| Formula | System | Method | Remark | Result |
|---|---|---|---|---|
| tetragonal (P42/nmc) HfO2 doped with Si on 3.12% of the cation sites, plus uncompensated vacancies on 3.12% of the O sites | 0 GPa, Hf31SiO62 quasirandom supercell, single configuration | r2SCAN+rVV10 | not checked against measurements; the cell is held, and may deform if free | mean optical permittivity 5.03 |
| bare Ru(0001) following oxygen adsorption, 5.3 × 10¹⁴ cm⁻² O added | A = 0.76 nm² per surface cell | rev-vdW-DF2//r2SCAN+rVV10 | r2SCAN+rVV10 missed its lab check on level shifts | work function 5.64 eV; change in work function from the unmodified surface 0.40 eV |